First-principles data

[DFT-PBEsol] ordered PdGe0.5Si0.5 (Pmn2_1), (100) surface plane, 3.4 Å slab: work function = 4.8 eV
[DFT-PBE] chalcopyrite CuGaSe2 (I-42d), (110) surface plane, 4.0 Å slab (remark: doubtful: it includes the strain energy of another functional's geometry): surface energy = 0.2 J/m²
[DFT-PBE] Al7P4As3 (R3m): formation energy = -0.6 eV per atom
[DFT-PBEsol] InCu3O2 (R-3m), Hg substituting for In, 1 in 4 (remark: doubtful): density of states within about 0.4 eV of the Fermi level = 0.160 states/eV per atom
[DFT-HSE06] ordered Sc0.5In0.5N (P4/mmm), (110) surface plane, 9.2 Å slab (remark: doubtful: the step to a band edge, which was taken from another method's bands, may not hold here): ionization energy = 4.3 eV
[DFT-PBE] K6Cl5Br (P2/m): lowest optical phonon at the zone centre (negative if imaginary) = 53.12 cm⁻¹
[DFT-PBEsol] TaV3 (Fm-3m): density = 9.758 g/cm³, mean distance to the nearest neighbour = 2.642 Å, lattice constant a = 6.102 Å, mean distance from V to its 8 nearest neighbours = 2.642 Å, mean distance from Ta to its 8 nearest neighbours = 2.642 Å
[DFT-PBEsol] B1 HfN, (001) surface plane, 18.0 Å slab: density of states within about 0.2 eV of the Fermi level = 0.292 states/eV per atom
[BLYP] rutile-type IrO2, (100) surface plane, 4.5 Å slab: density of states within about 0.2 eV of the Fermi level = 1.023 states/eV per atom
[DFT-r2SCAN] AuCuSn2 (P3m1): density of states within about 0.4 eV of the Fermi level = 0.312 states/eV per atom
[DFT-PBE] Ta2O5 (C2/m), P atom occupying an O lattice site (PO) (site 1 of 3), 20% P doping (remark: doubtful: the moment doesn't fit the electron count, so bands are partly filled on this k-mesh): net spin moment of the cell = 0.807 μB, largest spin moment on one atom = 0.250 μB
[DFT-PBE] ZB InAs, (110) surface plane, 4.3 Å slab: electron affinity = 3.4 eV; vs experimental value: electron affinity 4.9 eV (single crystal, (110) face, photoelectric threshold minus gap)
[DFT-PBEsol] In2AlP2As (Cm), (010) surface, 6.2 Å film: surface energy = 0.8 J/m²
[rSCAN] HfZrTi2O8 (Pmmm) (remark: doubtful: it includes the strain energy of another functional's geometry): formation energy = -3.5 eV per atom
[DFT-PBEsol] BaSn (Cmcm) (remark: doubtful): mean Fermi velocity = 3.117 10⁵ m/s
[revPBE] YScInN3 (P3m1), (11-20) surface plane, 8.4 Å slab: ionization energy = 3.1 eV
[DFT-PBEsol] PdNi4 (C2/m), (100) surface plane, 7.2 Å slab: surface energy = 2.3 J/m²
[DFT-PBEsol] NiAg2Cu3 (C2/m): shortest distance between two atoms = 2.554 Å
[DFT (LDA)] kesterite Cu2ZnGeSe4: formation energy = -0.3 eV per atom
[optB88-vdW] ThAu (Cmcm), neutral H interstitial, under +1.5% of biaxial strain in the (001) plane, 24-atom cell, Au-rich (remark: doubtful: it includes the strain energy of another functional's geometry): formation energy = -0.8 eV
[HSE06@PBE] InGaAlP3 (P3m1), (11-20) surface plane, 5.9 Å slab: ionization energy = 5.9 eV
[DFT-PBEsol] LiCo2 (P6_3/mmc): density of states within about 0.4 eV of the Fermi level = 1.001 states/eV per atom, spin polarisation near the Fermi level = -54.89 %, largest spin moment on one atom = 1.633 μB
[vdW-DF-cx] ordered Mg2Sn0.5Si0.5O4 (F-43m): formation energy = -2.6 eV per atom
[DFT-PBEsol] rhombohedral BaTiO3, neutral Ti vacancy defect (VTi), biaxially strained by -1.6% in the (0001) plane, supercell of 35 atoms, pure-element chemical potentials (remark: doubtful: it includes the strain energy of another functional's geometry): formation energy = 14.1 eV